Simulation summary

Pnma SrRuO3(010) on Pnma SrHfO3(010)
functional: r2SCAN+rVV10
minimum interfacial distance: 1.95 Å
interfacial dipole energy: 2.52 eV

Amm2 BaTiO3(100) on Pm-3m Mg3NF3(100)
functional: r2SCAN+rVV10
W$_{sep}$: 3.09 J/m^2
minimum interfacial distance: 2.02 Å
interfacial dipole energy: 1.29 eV

MgNi2O3 in Immm
functional: r2SCAN+rVV10
bulk modulus: 204 GPa

Fm-3m Cu(111) on Pnnm InS(010)
functional: r2SCAN+rVV10
minimum interfacial distance: 2.21 Å
interfacial dipole energy: -0.843 eV

rhombohedral Sb$_2$Te$_3$(0001) on hexagonal BN(0001)
functional: r2SCAN+rVV10
W$_{sep}$: 0.280 J/m^2
minimum interfacial distance: 3.81 Å
interfacial dipole energy: 0.266 eV

tetragonal FePt(001) on orthorhombic Bi$_2$TeO$_6$(010)
functional: r2SCAN+rVV10
remark: this method failed a lab check: work of separation
W$_{sep}$: 2.81 J/m^2

cubic ThN(111) on TiSi$_2$(001) [Fddd]
functional: r2SCAN+rVV10
W$_{sep}$: 3.11 J/m^2
minimum interfacial distance: 2.86 Å
junction contact potential: 0.0997 eV

CoGe$_2$ (cobalt digermanide) in Cmce, orthorhombic
functional: r²SCAN
volume per atom: 14 Å^3/atom